DFT results

compound; symmetry; theory; calculated band gap [eV]; experiment
Y2BiGaO6; Cmc21, orthorhombic; HSE; 4.26; -
Ra2BaPoO6; Fm-3m, cubic; DD-r2SCANH with spin-orbit coupling; 4.52; -
RbCuC2; P42/mmc; HSE; 3.09; -
MoO3; Pm, monoclinic; HSE; 1.35; MoO3 (α): band gap 3.0 eV (approximate, reported values vary from 2.7 to 3.2 eV)